| compound | symmetry | method | result |
|---|---|---|---|
| CuInCr₄S₈ | F4̄3m | r2SCAN and PBEsol+U | maximum e33 over all directions 0.15 C m⁻²; maximum longitudinal piezoelectric coefficient d33* 1.5 pC/N; largest shear component of the piezoelectric strain tensor 2.7 pC/N; hydrostatic charge coefficient dh (absolute value) 0.0 pC/N; piezoelectric voltage constant g33 maximized over crystal orientation 13.4 mV m/N; max. thickness-mode k² 0.1 % |
| CH3LaO7S | P43 | r2SCAN+rVV10 and r2SCAN | maximum e33 over all directions 0.42 C m⁻²; maximum longitudinal piezoelectric coefficient d33* 4.7 pC/N; hydrostatic charge coefficient dh (absolute value) 3.9 pC/N; piezoelectric voltage constant g33 maximized over crystal orientation 68.6 mV m/N; max. thickness-mode k² 2.7 %; largest effective transverse piezoelectric coefficient of a clamped film 0.27 C m⁻² |